DFT results

- ordered Sn0.25Si0.75 (P-4m2), +1.5% biaxial strain in the (001) plane: SCAN E_strained − E_unstrained 4.401 meV per atom, average in-plane stress (σ_xx + σ_yy)/2 (tensile > 0) 2.073 GPa
- ordered Sc0.5In0.5N (R3m), +1.6% biaxial strain in the (0001) plane: DFT (LDA) E_strained − E_unstrained 6.476 meV per atom, average in-plane stress (σ_xx + σ_yy)/2 (tensile > 0) 4.396 GPa
- B2NP (I-42d), +1.5% biaxial strain in the (110) plane, other dimensions held: SevenNet-0 (machine-learned potential) E_strained − E_unstrained 4.518 meV per atom, average in-plane stress (σ_xx + σ_yy)/2 (tensile > 0) 5.566 GPa
- GaBPSb (P3m1), +4.5% biaxial strain in the (0001) plane, other dimensions held: DFT-PBEsol E_strained − E_unstrained 49.41 meV per atom
- AlBP2 (R3m), -2% uniaxial strain along [11-20]: DFT (LDA) E_strained − E_unstrained 3.854 meV per atom, tension-positive uniaxial stress -4.001 GPa
- B3 beryllium telluride, +0.8% biaxial strain in the (001) plane: PET-MAD-S 1.6 (machine-learned potential) E_strained − E_unstrained 0.964 meV per atom, average in-plane stress (σ_xx + σ_yy)/2 (tensile > 0) 0.798 GPa
- 3R-CuRhO2, +0.8% biaxial strain in the (0001) plane: optB88-vdW E_strained − E_unstrained 0.977 meV per atom, average in-plane stress (σ_xx + σ_yy)/2 (tensile > 0) 1.604 GPa
- ordered Mg0.5Hg0.5S (P-4m2), -1% biaxial strain in the (001) plane: DFT-PBEsol E_strained − E_unstrained 0.729 meV per atom, average in-plane stress (σ_xx + σ_yy)/2 (tensile > 0) -0.476 GPa
- HfPtSi (F-43m), +1.5% biaxial strain in the (111) plane: vdW-DF-cx E_strained − E_unstrained 8.137 meV per atom, average in-plane stress (σ_xx + σ_yy)/2 (tensile > 0) 4.620 GPa
- CuAu-ordered GaP0.5As0.5, +2.25% biaxial strain in the (001) plane: PET-MAD-S 1.6+D3(BJ) (machine-learned potential) E_strained − E_unstrained 7.489 meV per atom, average in-plane stress (σ_xx + σ_yy)/2 (tensile > 0) 2.468 GPa
- MgO (Fm-3m), -2.4% biaxial strain in the (001) plane: PET-OMAD-S (machine-learned potential) E_strained − E_unstrained 12.24 meV per atom, average in-plane stress (σ_xx + σ_yy)/2 (tensile > 0) -9.169 GPa
- cubic diamond (carbon), +0.8% biaxial strain in the (001) plane: DFT-PBEsol E_strained − E_unstrained 2.488 meV per atom, average in-plane stress (σ_xx + σ_yy)/2 (tensile > 0) 9.108 GPa
- sphalerite zinc telluride, -1% biaxial strain in the (001) plane: PET-OMAD-S (machine-learned potential) E_strained − E_unstrained 1.156 meV per atom, average in-plane stress (σ_xx + σ_yy)/2 (tensile > 0) -0.664 GPa
- rock-salt barium selenide (Fm-3m), -1% uniaxial strain along [111]: DFT-PBEsol E_strained − E_unstrained 0.487 meV per atom, tension-positive uniaxial stress -0.403 GPa
- RuO2 (P42/mnm), +3% biaxial strain in the (001) plane, other dimensions held: PET-MAD-S 1.6 (machine-learned potential) E_strained − E_unstrained 27.36 meV per atom, average in-plane stress (σ_xx + σ_yy)/2 (tensile > 0) 13.13 GPa
- wurtzite SiGe (P63mc), +3.6% biaxial strain in the (0001) plane: rSCAN E_strained − E_unstrained 34.77 meV per atom, average in-plane stress (σ_xx + σ_yy)/2 (tensile > 0) 6.716 GPa
- rock-salt HfC (Fm-3m), +1% biaxial strain in the (001) plane: PET-OMAD-S (machine-learned potential) E_strained − E_unstrained 4.045 meV per atom, average in-plane stress (σ_xx + σ_yy)/2 (tensile > 0) 5.250 GPa
- GaAl2N3 (I4/mmm), -2.25% biaxial strain in the (100) plane: DFT-PBE E_strained − E_unstrained 18.35 meV per atom, average in-plane stress (σ_xx + σ_yy)/2 (tensile > 0) -14.95 GPa
- zinc-blende AlP (F-43m), +1.6% biaxial strain in the (110) plane: DFT-PBEsol E_strained − E_unstrained 5.556 meV per atom, average in-plane stress (σ_xx + σ_yy)/2 (tensile > 0) 2.739 GPa
- TiSiC2 (P-4m2), -3% biaxial strain in the (110) plane, other dimensions held: DFT-PBEsol E_strained − E_unstrained 29.78 meV per atom, average in-plane stress (σ_xx + σ_yy)/2 (tensile > 0) -14.27 GPa
- antifluorite rubidium sulfide, +0.75% uniaxial strain along [001]: PW91 E_strained − E_unstrained 0.223 meV per atom, tension-positive uniaxial stress 0.235 GPa
- ordered Cd0.5Zn0.5Se (P-4m2), -3% uniaxial strain along [001]: Stillinger-Weber (force field) E_strained − E_unstrained 4.549 meV per atom, tension-positive uniaxial stress -1.906 GPa
- KLiSe (P4/nmm), -0.75% biaxial strain in the (110) plane: AM05 E_strained − E_unstrained 0.556 meV per atom, average in-plane stress (σ_xx + σ_yy)/2 (tensile > 0) -0.414 GPa
- Al3BN2P2 (P-4m2), +1.6% uniaxial strain along [001]: DFT (LDA) E_strained − E_unstrained 1.427 meV per atom, tension-positive uniaxial stress 2.349 GPa
- Ca2N (dicalcium nitride) (R-3m), +0.75% biaxial strain in the (0001) plane: PET-OMAD-S (machine-learned potential) E_strained − E_unstrained 1.016 meV per atom, average in-plane stress (σ_xx + σ_yy)/2 (tensile > 0) 0.837 GPa
- zinc-blende ZnS, -1% uniaxial strain along [111]: DFT-PBEsol E_strained − E_unstrained 0.811 meV per atom, tension-positive uniaxial stress -1.219 GPa
- zinc-blende GaP (F-43m), -1.6% biaxial strain in the (001) plane: GFN1-xTB (tight binding) E_strained − E_unstrained 3.982 meV per atom, average in-plane stress (σ_xx + σ_yy)/2 (tensile > 0) -1.812 GPa
- B2AsSb (P-4m2), +3% biaxial strain in the (100) plane: rev-vdW-DF2 E_strained − E_unstrained 24.29 meV per atom, average in-plane stress (σ_xx + σ_yy)/2 (tensile > 0) 7.718 GPa
- cubic boron phosphide, -1.2% uniaxial strain along [111]: PET-OMat-S (machine-learned potential) E_strained − E_unstrained 2.099 meV per atom, tension-positive uniaxial stress -4.671 GPa
- rock-salt calcium telluride, +2% biaxial strain in the (001) plane, other dimensions held: PBE+D3(BJ) E_strained − E_unstrained 7.946 meV per atom, average in-plane stress (σ_xx + σ_yy)/2 (tensile > 0) 1.973 GPa
- alpha-MgH2 (P42/mnm), +6.75% shear strain between [001] and [100]: DFT-r2SCAN E_strained − E_unstrained 5.830 meV per atom, shear stress τ 2.761 GPa
- SrGaGeH (P3m1), +3% biaxial strain in the (0001) plane, other dimensions held: DFT-PBEsol E_strained − E_unstrained 15.94 meV per atom, average in-plane stress (σ_xx + σ_yy)/2 (tensile > 0) 4.379 GPa